Calculated properties

[r2SCAN] monoclinic Pt2Mg2Si3 (space group C2/m, monoclinic): volume = 15.9 Å³ per atom
[MACE-MPA-0 (machine-learned potential)] orthorhombic AlNi6Mo5 (space group Immm, orthorhombic): volume = 13.0 Å³ per atom
[HSE06] TiMo2 (space group P63/mmc), on the lattice of TiCr2: calculated band gap = 0.00 eV
[r2SCAN] TaVW2C3 (space group R3m): density = 13.47 g/cm³, mean distance to the nearest neighbour = 2.111 Å, lattice constant a = 3.034 Å, lattice constant c = 29.48 Å, mean distance from the V site to its 3 nearest neighbours = 1.994 Å
[MACE-MPA-0 (machine-learned potential)] tetragonal In2CdGeSb4 (space group I-42m, tetragonal) (remark: without LO-TO splitting): highest zone-center phonon = 193 cm⁻¹
[WC] cubic In3Cu (space group Pm-3m, cubic): density of states within about 0.2 eV of the Fermi level = 0.436 states/eV per atom, mean Fermi velocity = 12.94 10⁵ m/s
[HSE06] naldrettite (Pd2Sb): calculated band gap = 0.00 eV
[SevenNet-l3i5 (machine-learned potential)] Ga5N3P2 (space group R3m) (remark: without LO-TO splitting): highest zone-center phonon = 578 cm⁻¹
[r2SCAN+SOC] Sr2In6Si (space group P-3m1): density of states within about 0.2 eV of the Fermi level = 0.415 states/eV per atom
[r2SCAN] Sc2S3 (space group Fddd), +1.2% biaxial strain in the (001) plane (remark: doubtful): electron effective mass = 0.51 electron masses
[HSE03] tetragonal FeMg6S6O2 (space group I4/mmm, tetragonal): magnetic moment = 0.13 μB per atom
[BEEF-vdW] hexagonal TlBiSeTe (space group P-6m2, hexagonal) (remark: without LO-TO splitting): highest zone-center phonon = 142 cm⁻¹